{"formula": "C-type La2O3", "case": "W interstitial", "xc": "G0W0 from r2SCAN + r2SCAN relaxation energies", "remark": "a lower state may be missing; spin-orbit coupling matters here, and is left out; less sure for a partly filled d or f shell; r2SCAN misplaces the host's 4f levels; the host's gap may be too narrow; not converged with the cell's size; not checked against measurements", "E(+/0) - E_VBM [eV]": 4.01}
{"formula": "amorphous oxide of Ga and Zn in the atomic ratio 1:1", "case": "Zn atom (neighbours O at 1.93, 1.95, 1.95 and 2.06 Å; nearest metal Ga at 2.88 Å; 2.94 Å from the defect) at interstitial H (charge +1; as a hydroxyl; nearest metals Ga at 2.4 Å, Zn at 2.6 Å, Zn at 2.9 Å, Ga at 3.2 Å and Zn at 3.2 Å)", "xc": "r2SCAN ΔSCF", "remark": "not checked against measurements; a learned potential made the glass; includes a lasting rearrangement of the glass; without the cell's charged background, about 0.2 eV higher per unit of positive charge", "Zn 2p BE shift vs. mean Zn BE of the defect-free film [eV]": 0.19}
{"formula": "pre-reaction complex of the gas-phase protolysis Al(CH3O)2F + CH3OH → Al(CH3O)3 + HF", "case": "singlet state", "xc": "ωB97X-D3(BJ)", "aluminum–fluorine distance for the bond that the reaction cleaves [Å]": 1.68, "Mayer bond order of the reaction's scissile Al–F bond": 1.03, "hydrogen–oxygen distance for the bond that the reaction cleaves [Å]": 0.97, "Mayer bond order of the reaction's scissile H–O bond": 0.92, "r(Al–O) for the bond made in the reaction [Å]": 1.94, "Mayer bond order for the aluminum–oxygen bond established in the course of the reaction": 0.54}
{"formula": "a shorted capacitor of polar (Pca21) HfO2 (001) between IrAl(110) electrodes", "case": "8 cation planes thick, CsCl-type IrAl strained to fit the film, abrupt single-domain model, polarization counted from cubic fluorite", "xc": "RPBE on r2SCAN+rVV10 geometries", "remark": "not checked against measurements; sensitive to the k-mesh", "out-of-plane electric field in the film (negative when opposite to the polarization) [MV/cm]": 1.6}
{"formula": "(0001) face of 4H-SiC with one hydrogen atom bonded to every surface silicon atom", "case": "etch step (*C)Si(OH)3 + H2O(g) → *CH + Si(OH)4(g) (H2O breaking the last Si-C back bond; once the site has reacted with 2 H2O), 0.98 nm² slab model", "xc": "rev-vdW-DF2//r2SCAN+rVV10", "remark": "r2SCAN+rVV10 missed its lab check on barriers; on the hexagonally stacked one of this polytype's two terraces", "reaction barrier measured from the adsorbed initial state [eV]": 1.49, "transition-state energy minus the sum of the isolated reactant energies [eV]": 0.95}
{"formula": "[VCl5(H2O)](aq) + e⁻ ⇌ [VCl5(H2O)]⁻(aq)", "xc": "r2SCAN-D4/SMD//B3LYP-D4 with no outer waters and a literature proton hydration energy", "remark": "the same calculation in ωB97M-V/SMD missed its lab check; the method's mean absolute error on like measurements is 0.26 V", "E⁰ vs. standard hydrogen electrode [V]": 1.73}
{"formula": "amorphous SiO2 with 4.1 OH/nm²", "case": "reaction O-H* + O-Ni(iPr-amd)* → (O)2Ni* + HiPr-amd (later ligand exchange; following O-H* + Ni(iPr-amd)2 → O-Ni(iPr-amd)* + HiPr-amd; the grafted Ni is bonded to one O of the surface; iPr-amd = N,N'-diisopropylacetamidinato), lateral cell area of 1.45 nm²", "xc": "transition-state theory on RPBE//r2SCAN+rVV10", "remark": "r2SCAN+rVV10 missed its lab check on barriers; may be largely strain; one patch of a glass that a learned potential made; the products lie above the transition state", "base-10 logarithm of the barrier-crossing rate constant in s⁻¹ at 100 °C": 5.9, "base-10 logarithm of the barrier-crossing rate constant in s⁻¹ at 200 °C": 7.3, "base-10 logarithm of the barrier-crossing rate constant in s⁻¹ at 300 °C": 8.2, "base-10 logarithm of the barrier-crossing rate constant in s⁻¹ at 400 °C": 8.9}
{"formula": "Si2N2O on Si(001)", "case": "Si atom (bonded to 2 O at 1.59 to 1.60 Å and 2 N at 1.65 to 1.83 Å; 2.8 Å from the defect's centre; 3.9 Å into the amorphous Si2N2O from the interface) at an O vacancy (charge +2; 2.8 Å into the amorphous Si2N2O from the interface) in a stack", "xc": "HSE06 ΔSCF", "remark": "atoms' shifts narrowly missed their lab check; one small model of the interface; the frozen core made Si's shifts 12% too large in test molecules; includes this model's interface dipole", "Si 2p BE shift (zero at the mean line inside defect-free Si) [eV]": 4.26}
{"formula": "amorphous oxide of In and Zn in the atomic ratio 1:2", "case": "O atom (neighbours Zn at 1.92 Å (which has 4 O), In at 2.08 Å (4 O), In at 2.15 Å (5 O), Zn at 2.19 Å (5 O); 3.19 Å from the defect) at interstitial H (charge -1; as H on metal; nearest metals In at 1.8 Å, Zn at 1.9 Å, Zn at 2.1 Å, In at 2.9 Å and In at 2.9 Å)", "xc": "HSE06 ΔSCF on r2SCAN geometries", "remark": "not checked against measurements; a learned potential made the glass; usually not the lowest form at this charge; without the cell's charged background, about 0.2 eV higher per unit of positive charge", "O 1s BE shift vs. mean O BE of the defect-free film [eV]": 0.00}
{"formula": "a-Ta3N5", "case": "reaction Ta-N + NH3 → Ta-NH2 + H-N of one molecule with one Ta-N bond, min. found across such bonds", "xc": "PBE0-D3(BJ) on r2SCAN+rVV10 geometries", "remark": "the same calculation in r2SCAN+rVV10 missed its lab check on reaction energies; a learned potential made the glass; the search is unsure in glasses with a metal; the attacked bond doesn't fully break", "E(product) − E(empty glass) − E(free molecule) [eV]": -0.94}
{"formula": "bare InP(110)", "case": "reaction ZnEt2 → ZnEt* + Et* (dissociative adsorption), 1.47 nm² cell", "xc": "transition-state theory on r2SCAN+rVV10", "remark": "this method missed its lab check on barriers", "log10 of the surface reaction rate constant in s⁻¹, starting from the adsorbed state, at 100 °C": 8.1, "log10 of the surface reaction rate constant in s⁻¹, starting from the adsorbed state, at 200 °C": 9.0, "log10 of the surface reaction rate constant in s⁻¹, starting from the adsorbed state, at 300 °C": 9.5, "log10 of the surface reaction rate constant in s⁻¹, starting from the adsorbed state, at 400 °C": 9.9}
{"formula": "amorphous In-Ga-Zn oxide (In:Ga:Zn = 1:4:1)", "case": "12 In atoms, defect-free, quenched sample 4", "xc": "LAK on r2SCAN geometries", "remark": "such values missed their lab check, which had only other elements; a learned potential made the glass", "¹¹⁵In C_Q magnitude averaged over all sites [MHz]": 199, "average magnitude of C_Q(¹¹⁵In) for the 3 In atoms bonded to 5 O [MHz]": 244, "average magnitude of C_Q(¹¹⁵In) for the 9 In atoms bonded to 6 O [MHz]": 184}
{"formula": "AlH(CH3)2/NiAl(100) (Al-terminated)", "xc": "detailed balance with unit sticking on r2SCAN+rVV10//rev-vdW-DF2", "remark": "the same calculation in rev-vdW-DF2 missed its lab check on binding energies; some starts fell apart, so it may be short-lived", "log10(k_d/s⁻¹) for desorption at 200 °C": -7.5, "log10(k_d/s⁻¹) for desorption at 300 °C": -3.2, "log10(k_d/s⁻¹) for desorption at 400 °C": -0.1}
{"formula": "H diffusion along the coherent interface of Ir(111) with Ru(0001)", "case": "heterointerface cell of 1:1 surface cells at 0°, Ru lattice strained to fit by 0.5% and 0.5%", "xc": "RPBE", "remark": "the same calculation in r2SCAN missed its lab check; an idealized interface; the defect probably lies lower away from the interface", "activation energy for diffusion along [-101] (including any defect formation energy) [eV]": 0.37, "activation energy for diffusion along [1-21] (including any defect formation energy) [eV]": 0.37, "minimum activation energy over directions, referenced to bulk diffusion [eV]": 0.06, "activation enthalpy of s·δ·D_gb relative to volume diffusion, lowest-energy direction [eV]": -0.27}
{"formula": "H-passivated Si(001)-2×1", "case": "reaction GaCH3(g) + H* → GaH(CH3)* (insertion in a surface bond) at a surface Ge atom next to Ge, lateral cell size 2.36 nm²", "xc": "r2SCAN+rVV10", "remark": "not checked against measurements", "reactant E_ad (negative for exothermic adsorption) [eV]": -0.68, "energy change on forming the product from the separated reactants [eV]": -1.55}
{"formula": "amorphous Ga2O3", "case": "O atom (bonded to 3 Ga; 3.21 Å from the defect) at an O vacancy (charge +2; the missing O was bonded to 4 Ga; nearest metals Ga at 2.1 Å, Ga at 2.1 Å, Ga at 2.3 Å, Ga at 2.4 Å and Ga at 3.1 Å)", "xc": "LAK on r2SCAN geometries", "remark": "such values missed their lab check; a learned potential made the glass", "C_Q (e²qQ/h) of ¹⁷O [MHz]": 6.38}
{"formula": "Pb2ZrTiO6", "sg": "R3m, rhombohedral", "case": "P substitutional on O, using pure-element chemical potentials, for the 9b site bonded to 1 Zr, 1 Ti and 1 Pb with bonds averaging 2.19 Å", "xc": "HSE06", "remark": "not checked against measurements", "formation energy E_f of the defect with charge +3 for a Fermi level at the top of the valence band [eV]": -1.27, "formation energy E_f of the defect with charge -1 for a Fermi level at the top of the valence band [eV]": 8.20}
{"formula": "a-GeSe", "case": "reaction Ge-Ge + H2S → Ge-SH + H-Ge of one molecule with one Ge-Ge bond, at one 2.59 Å bond picked for a low transition state, with the attacked Ge bonded to 3 Se and 1 Ge, and the leaving Ge to 2 Se and 2 Ge at angles of 95°, 100° and 168° to the bond, at the transition state", "xc": "r2SCAN+rVV10", "remark": "a learned potential made the glass; other bonds change too; a higher saddle may lie on the way", "imaginary frequency (rest of the glass fixed) [cm-1]": 138, "distance of the leaving Ge from the Ge under attack [Å]": 3.24, "distance of the molecule's sulfur atom from the attacked germanium atom [Å]": 3.21, "separation between the incoming molecule's S and the transferred H [Å]": 1.74, "distance d(Ge–H) between the leaving and transferred atoms [Å]": 1.65}
{"formula": "an In dangling bond (backed by two As and two O) near the interface of Al2O3 on In-terminated InAs(001)", "case": "1.0 Å into the InAs from interface 1, the upper cation-terminated (001) face of InAs against Al2O3, total charge 0, reaction: In• + NH3 → In-NH2 + H", "xc": "r2SCAN + harmonic transition-state theory", "remark": "one path at one site in one model; an end point may not be fully relaxed; may include a change elsewhere in the stack; the released atom ends up bonded, not free; only H's modes are counted; no tunnelling; not checked against measurements", "k_r,H/k_r,D at 125 °C": 1.7, "k_r,H/k_r,D at 400 °C": 1.5}
{"formula": "aqueous cleavage of the Si-O bond of Si(OH)2-O in the ring Si(OH)2O(Si(OH)2O) (a cluster model of strained SiO2) by H3PO4", "case": "associative pathway, 3 additional explicit waters, etchant concentration 1 mol/L", "xc": "ωB97M-V/C-PCM//B3LYP-D4", "remark": "this method missed its lab check", "Gibbs free energy barrier at 25 °C (largest rise from the reactants or any preceding minimum) [kJ mol⁻¹]": 26.2, "log10 of the per-bond transition state theory rate in s⁻¹ at 25 °C in 1 M etchant": 8.2}
{"formula": "hydroxylated (-111) face of monoclinic-phase HfO2 bearing 2.3 terminal and 2.3 bridging OH groups per square nanometer", "case": "surface O atom (bonded to 3 Hf, and to Hf of the adsorbate; 1.2 Å below the adsorbate-free surface's top heavy atom) beside intact adsorbed Hf(OiPr)4, θ = 0.57 nm⁻²", "xc": "PBEsol ΔSCF on r2SCAN+rVV10 geometries", "remark": "its lab check passed, but had no case like this", "BE(O 1s) relative to E_vac of the surface prior to adsorption (single-line experimental calibration) [eV]": 535.20, "ΔBE(O 1s) vs. the substrate peak [eV]": -0.15}
{"formula": "Re segregant at the N-terminated Cu(111)/WC-type TaN(0001) coincidence interface", "case": "solute coverage 1 atom per 0.66 nm², 4:3 coincidence cell, 30° rotation, TaN strained -0.6% and -0.6%", "xc": "RPBE", "remark": "the same calculation in r2SCAN missed its lab check; an idealized interface, with no sites tried inside the TaN; the fracture surfaces are metastable", "change in ideal work of separation per segregant atom, Rice-Wang thermodynamic model, segregant on the TaN fracture surface (negative if embrittling) [eV]": -0.01}
{"formula": "HCHO(ads) → CH2(ads) + O(ads) on Al-terminated D023-ZrAl3(110)", "xc": "rev-vdW-DF2", "remark": "this method missed its lab check", "transition-state energy relative to the adsorbed reactant [eV]": 0.54, "transition-state energy referenced to the vapour-phase reactant [eV]": -1.30}
{"formula": "isolated slab with 6 metal-atom layers built from bulk P21/c ZrO2 in the (010) orientation", "case": "both surfaces substituted, each with 1 × (3 O → 2 N) per 27 Å²", "xc": "HSE06 on r2SCAN+rVV10 geometries", "remark": "not checked against measurements; the k-mesh can miss a band edge", "depth of the bulk conduction band minimum below the mean vacuum level of the two faces [eV]": 1.48}